At the r2SCAN+rVV10 level, Ba$_4$AlAs$_4$ (P4$_2$/nmc) shows a Ba 5d partial density of states at the Fermi level per eV per Ba atom of 0.28, an Al 3p partial density of states at the Fermi level per eV per Al atom of 0.009, an As 4s partial density of states at the Fermi level per eV per As atom of 0.008 and an As 4p partial density of states at the Fermi level per eV per As atom of 1.65.
According to r²SCAN, Sc$_3$Pd$_4$Ag (R$\bar{3}$m) has a DOS at E$_F$ of 0.62 per eV per atom.
At the r2SCAN+rVV10 level, cadmium monosulfide (CdS) (P6$_3$mc) shows a m$_e$* in the ab plane of 0.17 mₑ and an effective electron mass in the c direction of 0.16 mₑ. Measurements on CdS (wurtzite, P63mc) find an electron mass of 0.205 m_e (in the basal plane) and an electron mass of 0.205 m_e (along c).
At the r²SCAN level, TaNb$_6$Zn (Amm2) shows an ε$_2$ at 3 eV excluding the intraband (Drude) term of 16 and an ε$_2$ at 5 eV excluding the intraband (Drude) term of 15.